Crystal & Space group & System & Functional & Result & experimental value \\
\hline
rhombohedral GeSe & R3m, No. 160 & - & DFT-PBEsol & lowest zone-center optical phonon frequency (negative if imaginary) 75.01 cm⁻¹ & - \\
cubic Ta2MoHg & Fm-3m, No. 225 & P = 4 GPa & DFT-PBEsol & lowest zone-center optical phonon frequency (negative if imaginary) 121.8 cm⁻¹ & - \\
trigonal Zn3S2Se & P3m1, No. 156 & P = 3 GPa & DFT-PBEsol & lowest zone-center optical phonon frequency (negative if imaginary) 50.89 cm⁻¹ & - \\
tetragonal ordered In0.5Sc0.5N & P-4m2, No. 115 & under biaxial strain of -1% in the (001) plane & DFT-PBEsol & lowest zone-center optical phonon frequency (negative if imaginary) 155.3 cm⁻¹; ⟨ε∞⟩ 6.863 & - \\
tetragonal Hf2Si2SeS & P4mm, No. 99 & under uniaxial strain of +1.5% in the [001] direction & SCAN & lowest zone-center optical phonon frequency (negative if imaginary) 92.40 cm⁻¹ & - \\
trigonal Se & P3_121, No. 152 & under biaxial strain of +3% in the (0001) plane & PBE+D3(BJ) & lowest zone-center optical phonon frequency (negative if imaginary) 118.1 cm⁻¹ & - \\
cubic LiMgAuSn & F-43m, No. 216 & - & PET-MAD-S 1.6 (machine-learned potential) & lowest zone-center optical phonon frequency (negative if imaginary) 104.6 cm⁻¹ & - \\
B20 CoGe & P213 & at 4 GPa & DFT-r2SCAN & lowest zone-center optical phonon frequency (negative if imaginary) 146.3 cm⁻¹ & - \\
tetragonal LaOF & P4/nmm, No. 129 & - & DFT-PBE & lowest zone-center optical phonon frequency (negative if imaginary) -59.78 cm⁻¹; ⟨ε∞⟩ 3.610; directionally averaged long-wavelength refractive index 1.900 & - \\
trigonal ZnBeSeTe & P3m1, No. 156 & - & MACE-MPA-0 (machine-learned potential) & lowest zone-center optical phonon frequency (negative if imaginary) 65.11 cm⁻¹ & - \\
hexagonal ordered Mg0.5Zn0.5 & P-6m2, No. 187 & under biaxial strain of +1.5% in the (0001) plane & PET-MAD-S 1.6 (machine-learned potential) & lowest zone-center optical phonon frequency (negative if imaginary) 140.6 cm⁻¹ & - \\
hexagonal La2O3 & - & under biaxial strain of +1% in the (0001) plane & DFT-PBE & lowest zone-center optical phonon frequency (negative if imaginary) 97.67 cm⁻¹; ⟨ε∞⟩ 4.768 & unstrained La2O3 (P-3m1): electronic permittivity = 4 (refractive index squared) \\